DFT results

We ran r2SCAN on one impact of a neutral 25 eV Ar atom on mixed H/Br-terminated Si(111) obtained by exchanging 7.8 H per nm² for Br on the fully H-capped top Si atoms (polar angle 0°, aim 0.1 Å from highest Si, trajectory clearing Br at 2.2 Å above the top by 0.10 Å and Si at the top by 0.10 Å, T$_{slab}$ = 0 K) (remark: not checked against measurements; one trajectory, not a mean) and found that its net energy change of the relaxed slab plus any departed species at rest, relative to the pristine slab and the free projectile is 7.11 eV.
When an unsupported 6-cation-layer ZrO$_2$ (101) slab cleaved from the tetragonal P42/nmc phase (indices referred to a 3.6 × 3.6 × 5.2 Å cell, clean surfaces, 2 Dy substituting for Zr and 1 O vacancy per 45 Å² surface cell, dopants in the top cation layer) is calculated with r2SCAN+rVV10 (remark: not checked against measurements), the energy of solution per Dy ion, bixbyite Dy$_2$O$_3$ taken up, monoclinic ZrO$_2$ given off is -0.638 eV per Dy and the change in E$_{vac}$(dopant side) − E$_{vac}$(far side) due to doping is -0.45 eV.
We ran LAK on Ti at Hf's lattice site in an m-HfO$_2$(010) stack between Mo(110) electrodes (2.6 Å from the terminating plane of the electrode at interface 1, local bonding 1 Mo + 5 O, density per area 9.4×10¹³ cm⁻²) (remark: one site in one model; not checked against measurements) and found that its formation energy at the electrode's Fermi level against hcp Ti and hcp Hf is 0.69 eV.
We ran HSE06 on fluorine replacing oxygen adjacent to indium replacing hafnium in monoclinic hafnia (space group No. 14) (O site, CN = 3 (Hf), d$_{avg}$ = 2.08 Å, M = 1 μB (q = -1), 0 μB (q = -2)) (remark: one charge is never the lowest (negative U); it has rearranged away from the named sites; such energies were too low in their lab check) and found that its vertical photoionisation energy for electron release from charge state -2 is 3.37 eV.